{"compound": "amorphous In-Zn mixed oxide with a molar In-to-Zn ratio of 1:3", "system": "In atom (bonded to 6 O; 3.77 Å from the defect) at an O vacancy holding one H (charge -1; as H on metal; the missing O was bonded to 4 Zn; nearest metals Zn at 1.3 Å, Zn at 1.7 Å, Zn at 1.7 Å, Zn at 2.8 Å and In at 3.3 Å)", "method": "LAK on r²SCAN geometries", "remark": "such values missed their lab check, which had only other elements; a learned potential made the glass; it may ionize in a larger cell; metals trap two of the electrons, and in HSE06 such forms are almost never as stable as charge +1; includes a lasting rearrangement of the glass", "¹¹⁵In quadrupolar coupling constant C_Q [MHz]": -123}
{"compound": "sublimation Zn2(C9H18NS2)4(s) → Zn2(C9H18NS2)4(g) (C9H18NS2 has SMILES CCCCN(CCCC)C(=S)[S-])", "system": "molecular crystal, sp. gr. P21/c, Z_prim = 4, one ordered configuration of the disordered crystal", "method": "r²SCAN+rVV10//rev-vdW-DF2", "remark": "the same calculation in rev-vdW-DF2 missed its lab check on differences between like compounds", "static energy of sublimation ΔE_sub, phonons and molecular vibrations excluded [kJ mol⁻¹]": 322.3, "sublimation enthalpy at 298 K from the static energy with a −2RT correction [kJ mol⁻¹]": 317.3}
{"compound": "MgO", "space_group": "Fm-3m", "system": "F migration by the vacancy mechanism, path: the lowest for long-range travel, on O's site, paired with a vacancy of O, charge +1", "method": "r2SCAN meta-GGA", "remark": "a rival form or path lies close; a doubtful electronic state; not checked against measurements", "volume of migration, defined as +∂Em/∂p [Å³]": 10.3, "biaxial strain sensitivity of the activation energy for migration, (001) plane, tension positive, signed minimum over orientations [meV/%]": -160, "biaxial strain sensitivity of the activation energy for migration, (001) plane, tension positive, signed maximum over orientations [meV/%]": -143, "smallest signed change in migration barrier per unit tensile strain over all orientations, uniaxial stress along [110] [meV/%]": -121, "(∂Em/∂ε)_max over orientations, uniaxial stress along [110], tension positive [meV/%]": -32}
{"compound": "gas-phase dissociation CoEt(CO)3 → CoEt(CO)2 + CO", "method": "PBE0-D3(BJ)//ωB97X-D3(BJ)", "remark": "not checked against measurements", "BDE(0 K) [eV]": 1.13}
{"compound": "elementary step CH3C(N)NCH(CH)CH2* → CH3C(N)N* + CH2CHCH* on CoAl(110) with mixed Al/Co termination", "method": "optB88-vdW//rev-vdW-DF2", "remark": "not checked against measurements", "reaction energy E_rxn, non-interacting separate adsorbates [eV]": -0.46}
{"compound": "bare C54 TiSi2(001) surface", "system": "reaction Ru(cymene)(chd) → C16H21Ru* + H* (by C-H scission; Ru(cymene)(chd) = (1,3-cyclohexadiene)(p-cymene)ruthenium), A = 1.57 nm² per cell", "method": "optB88-vdW//r²SCAN+rVV10", "remark": "r2SCAN+rVV10 missed its lab check on barriers; a higher saddle may lie on the way; the slab has a lower form", "transition-state energy relative to the separated reactants [eV]": -2.56}
{"compound": "La2O3", "space_group": "P-3m1", "system": "(0001) surface, A-type structure, 18.4 Å slab, relaxed in the 1×1 cell, cut between atomic planes 1.79 Å apart, with O outermost on both sides, for the La atom 0.61 Å below the outermost atom", "method": "r2SCAN meta-GGA", "atomic displacement along the outward surface normal from the bulk-truncated position [Å]": 0.00, "in-plane shift Δr∥ from the bulk lattice site [Å]": 0.00, "net Bader charge [e]": 2.09, "nearest La–O separation [Å]": 2.35}
{"compound": "phosphosilicate glass with one P to eight Si (modelled as Si32P4O74)", "system": "one H2 molecule, at one cell's bottleneck, in a ring of 6 Si and 6 O atoms, centred 2.15 Å from the nearest atom of the undisturbed glass, closest contact H to O 2.25 Å", "method": "r²SCAN on r²SCAN+rVV10 geometries", "remark": "not checked against measurements; the glass is a bond-switching model", "permeation barrier (highest point on the lowest-barrier path through the glass, relative to the free gas) [eV]": 0.52, "migration barrier from the lowest-energy site to the highest saddle point on the most favorable path through the glass [eV]": 0.57}
{"compound": "hydroxylated m-HfO2(-111) with 2.3 terminal and 2.3 bridging OH groups per nm²", "system": "band of the umbrella of CH3 bonded to C (one mode per cell) at the reacting site after the step O-H* + ZnEt2 → O-ZnEt* + C2H6, in-plane cell area of 1.3 nm²", "method": "rev-vdW-DF2", "remark": "such values missed their lab check in r2SCAN+rVV10; the product may have lower forms", "harmonic vibrational frequency [cm-1]": 1348}
{"compound": "amorphous InGaZnO4", "system": "O atom (bonded to 2 In and 1 Ga; to 3 In and 1 Ga without the defect; 3.59 Å from the defect) at interstitial H (charge -1; as a hydroxyl; nearest metals Ga at 2.5 Å, Ga at 2.7 Å, In at 2.7 Å, Zn at 2.7 Å and Ga at 2.8 Å)", "method": "LAK on r²SCAN geometries", "remark": "such values missed their lab check; a learned potential made the glass; it may ionize in a larger cell; metals trap two of the electrons, and in HSE06 such forms are almost never as stable as charge +1; includes a lasting rearrangement of the glass", "electric quadrupole coupling constant C_Q of the O-17 nucleus [MHz]": 4.54}
{"compound": "the gas-phase reaction MnCp(CO)2(NCMe) → MnCp(CO)(NCMe) + CO", "system": "NCMe: acetonitrile", "method": "CCSD(T)//PBE0-D3(BJ)", "bond dissociation enthalpy (BDE) at 298 K [kJ mol⁻¹]": 184.3}
{"compound": "perovskite SrHfO3 with 1 Nb for Hf and 1 N for O in 8 formula units", "system": "lowest arrangement found, stress-free, space group P1, pseudocubic axes a ≤ b ≤ c, single domain at 0 K and fixed strain", "method": "r²SCAN+rVV10 with PBEsol's Born charges and ε∞", "remark": "this method missed its lab check; the cell is polar, so this may be a frozen ferroelectric's response", "minimum eigenvalue of the total (electronic + ionic) dielectric tensor": 27.1, "median eigenvalue of the static permittivity tensor εs": 31.7, "maximum static dielectric eigenvalue ε_max": 34.0}
{"compound": "ZrO2 doped with 12.5% Ta (cation-site basis) in the polar orthorhombic Pca2_1 phase, with 3.12% cation vacancies (cation-site basis) as charge compensation", "system": "0 GPa, Zr27Ta4O64 quasirandom supercell, single configuration", "method": "HSE06 hybrid DFT", "orientationally averaged static dielectric constant, clamped cell": 27.0, "εaa(0) at fixed strain, a being the long axis": 21.9, "ε22(0), electronic plus ionic, at fixed strain": 28.7, "εcc(0) at fixed strain, c being the polar axis": 30.3}
{"compound": "CoSi2", "space_group": "Fm-3m", "system": "Cu on Co's site", "method": "optB86b-vdW on r²SCAN geometries", "remark": "not checked against measurements", "heat of solution of copper (references: bulk Cu and bulk Co) [eV]": 1.34}
{"compound": "defective α-AlF3(01-12) surface with one AlF3 added as an ad-unit", "system": "reaction Al* + 3 F* + 3 Ga(NMe2)3(g) → Al(NMe2)3(g) + 3 GaF(NMe2)2(g) at the added Al atom (originally bonded to 5 F), surface area of 1.92 nm² per cell", "method": "rev-vdW-DF2//r²SCAN+rVV10", "remark": "r2SCAN+rVV10 missed its lab check on which materials etch", "overall reaction energy per atom removed [eV]": 3.80}
{"compound": "cuprite copper(I) oxide", "system": "Be_Cu defect", "method": "HSE06 hybrid DFT", "remark": "this method missed its lab check", "max. stable charge state q [e]": 1, "lowest stable charge state q [e]": -1}
{"compound": "clean molybdenum (110) surface", "system": "reaction MoCp2H2 → MoH(C5H5)2* + H* (MoCp2H2 = bis(cyclopentadienyl)dihydridomolybdenum) at a full inhibitor layer of acetylacetone (enol) (bound by Hacac → C5H7O2* + ½ H2; 3.3 per nm²), A = 1.54 nm² per cell", "method": "rev-vdW-DF2//r²SCAN+rVV10", "remark": "not checked against measurements; a structure isn't fully relaxed; the top may be a constrained point on the way into the layer", "transition-state energy relative to the separated reactants [eV]": 5.53, "TS energy on the inhibited surface relative to that on the uninhibited surface, each at its best site [eV]": 8.44}
{"compound": "amorphous In-Ga-Zn oxide (In:Ga:Zn = 1:1:2)", "system": "Zn atom (neighbours O at 1.90, 1.93 and 1.98 Å; nearest metal Ga at 3.08 Å; 2.06 Å from the defect) at an O vacancy (charge +1; the missing O was bonded to 1 Ga and 3 Zn; nearest metals Ga at 1.6 Å, Zn at 2.0 Å, Zn at 2.1 Å, Zn at 2.3 Å and Zn at 3.3 Å)", "method": "LAK on r²SCAN geometries", "remark": "not checked against measurements; a learned potential made the glass; the isotropic part lacks core polarization; this form is never the stable one in HSE06", "Fermi contact term a_iso for ⁶⁷Zn [MHz]": 18.1, "smallest-magnitude ⁶⁷Zn A-tensor principal component [MHz]": 13.0, "principal ⁶⁷Zn HFCC (middle in magnitude) [MHz]": 14.0, "⁶⁷Zn HFC tensor principal value of greatest magnitude [MHz]": 27.3}
{"compound": "the third intermediate in the aqueous cleavage of the Si-O bond of SiF3-OSi(OH)3 (a cluster model of SiO2) by water (helped by H3PO4)", "system": "3 further explicit waters, etchant at 1 mol/L, associative path; at this point: adduct", "method": "ωB97M-V/SMD//B3LYP-D4", "Wiberg bond order (WBO) of the silicon–oxygen bond to the leaving group": 0.36, "IAO atomic charge at the Si centre [e]": 1.97, "IAO-derived partial atomic charge on the O being displaced [e]": -0.84}
{"compound": "anatase TiO2 co-doped with 1 In on Ti and 1 F on O sites per 8 formula units", "system": "lowest arrangement found, stress-free, space group Cmm2, the ideal anatase cell's axes a ≤ b, single domain at 0 K and fixed strain", "method": "DFT-LDA", "remark": "the same calculation in r2SCAN+rVV10 missed its lab check", "average static permittivity ⟨εs⟩": 40.8, "static dielectric constant along a": 38.0, "zero-frequency dielectric constant for E ∥ b": 61.1, "static permittivity εc": 23.2}
{"compound": "the reaction NH3* + Cl* → NH2* + HCl* on Ru(0001)", "method": "rev-vdW-DF2", "remark": "not checked against measurements", "reaction energy E_rxn, non-interacting separate adsorbates [eV]": 1.83}
{"compound": "gaseous ZnEt(NH2)", "system": "name: amido(ethyl)zinc", "method": "r²SCAN-D4//ωB97X-D3(BJ)", "remark": "not checked against measurements", "VIE [eV]": 8.55, "IE_ad [eV]": 8.46}
{"compound": "MoOCl* → MoO* + Cl* on the Si-terminated Mo3Si(110) surface", "method": "rev-vdW-DF2", "Mo-Cl bond length in the transition state (breaking bond) [Å]": 3.73, "imaginary frequency of the transition state (magnitude, rigid slab) [cm-1]": 61, "Bader charge on the adsorbate in the transition state (net) [e]": -1.39, "zero-point vibrational energy correction to the forward reaction barrier [eV]": -0.01}
{"compound": "SiC (silicon carbide)", "space_group": "F-43m", "system": "S_C at the (111) CTB, rotational twin, charge state 0", "method": "HSE06 on r²SCAN geometries", "remark": "not checked against measurements; the reference site may not be converged; the charge may not stay on the guest", "ΔE_seg (site adjacent to the fault plane, nearest position, negative = segregation favored) [eV]": 0.458, "segregation energy at the lowest-energy site near the fault (negative = bound) [eV]": 0.174}
{"compound": "bare Ru(0001) versus 4H-SiC(0001), with one OH on each top Si atom", "system": "initial uptake of bis(ethylcyclopentadienyl)ruthenium after the inhibitor aniline (100 Pa; a full layer wherever it stays), precursor at 10 Pa", "method": "transition-state theory on optB88-vdW//r²SCAN+rVV10 (no better than guessing on published processes)", "remark": "r2SCAN+rVV10 missed its lab check on sticking probabilities; first steps on ideal surfaces, not a film's selectivity; this approach missed its lab check on selectivity; uptake on Ru(0001) may be too high; uptake on hydroxylated SiC may be too high", "log₁₀ of the uptake selectivity ratio, Ru(0001) over hydroxylated SiC, at 150 °C": 26.8, "log₁₀ of the uptake selectivity ratio, Ru(0001) over hydroxylated SiC, at 250 °C": 22.9, "log₁₀ of the uptake selectivity ratio, Ru(0001) over hydroxylated SiC, at 350 °C": 20.1}
{"compound": "amorphous In-Ga-Zn-O (In:Ga:Zn = 1:1:4)", "system": "H atom (of a hydroxyl; nearest O at 0.987 and 1.90 Å; its O has Zn at 2.05 Å (which has 4 O), Zn at 2.05 Å (4 O), Zn at 2.15 Å (4 O)) at interstitial H (charge +1; as a hydroxyl; nearest metals Zn at 2.5 Å, Zn at 2.5 Å, Zn at 2.6 Å, Zn at 2.7 Å and Ga at 3.2 Å)", "method": "LAK on r²SCAN geometries", "remark": "such values missed their lab check, which had only other elements; a learned potential made the glass", "²H C_Q [MHz]": 0.231, "EFG asymmetry parameter η": 0.02}
{"compound": "AlN (wurtzite), Be content 8.33% and Ti content 8.33% of cation sites", "system": "0 GPa, Al40Be4Ti4N48 quasirandom supercell, single configuration", "method": "r2SCAN meta-GGA", "open-circuit LA velocity along c, vL^D [km s⁻¹]": 10.41}
{"compound": "Nb4N3", "space_group": "I4/mmm", "system": "neutral Nb vacancy", "method": "r2SCAN meta-GGA", "remark": "not checked against measurements", "E_form vs. elemental bulk Nb [eV]": 1.73}
{"compound": "SiO2 (amorphous, dried, strained exposed Si, 1.4 free OH/nm²)", "system": "reaction [C4H9S]* + HfCl4 → Cl* + [C4H9S]HfCl3 at a full inhibitor layer of butanethiol (bound by BuSH → C4H9S* + H*; 0.7 per nm²), A = 1.45 nm² per cell", "method": "r²SCAN+rVV10", "remark": "one patch of a glass that a learned potential made; the slab has a lower form", "TS bond length of the reacting Hf–S pair [Å]": 2.47, "TS bond length of the reacting Cl–Si pair [Å]": 2.20, "TS bond length of the reacting Hf–Cl pair [Å]": 2.67, "TS bond length of the reacting S–Si pair [Å]": 2.87}
{"compound": "gas-phase conversion of SiH3N(CH3)2 to SiH3OCHO via protonolysis by HCOOH with release of HN(CH3)2", "method": "transition-state theory with Eckart tunneling on ωB97M-V//ωB97X-D3(BJ)", "remark": "this method missed its lab check on rates; overstated, as the saddle lies below the reactants", "log10 of the fraction of collisions leading to reaction at 100 °C (high-pressure limit)": -2.3, "log10 of the fraction of collisions leading to reaction at 200 °C (high-pressure limit)": -3.0, "log10 of the fraction of collisions leading to reaction at 300 °C (high-pressure limit)": -3.5, "log10 of the fraction of collisions leading to reaction at 400 °C (high-pressure limit)": -3.8}
{"compound": "gaseous AlMe2(StBu)⁺", "system": "doublet, cation of: (tert-butanethiolato)dimethylaluminium", "method": "ωB97X-D3(BJ)", "Al Hirshfeld charge [e]": 0.59, "net charge on each methyl ligand from Hirshfeld population analysis [e]": -0.09, "Hirshfeld charge on the tert-butanethiolato ligand [e]": 0.59, "Hirshfeld spin population on the Al atom": 0.03, "Hirshfeld spin on each CH₃ ligand": 0.02, "Hirshfeld spin population on the tert-butanethiolato ligand": 0.93}
{"compound": "methylated silica glass (SiCOH) with three Si atoms per methyl group (simulation cell Si30C10O55H30)", "system": "reaction Si-O + NH3 → Si-NH2 + H-O of one molecule with one Si-O bond, at the top of the barrier, for one 1.62 Å bond picked for a low TS, first shell of attacked Si: 4 O, of leaving O: 2 Si, angle at that O: 122°", "method": "r²SCAN+rVV10", "remark": "the glass is a bond-switching model", "partial charge of the attacked silicon from Bader analysis [e]": 3.22, "Bader charge on the leaving O atom [e]": -1.54, "net atomic charge of the molecule's N from Bader analysis [e]": -1.52, "Bader charge on the transferred H atom [e]": 0.62}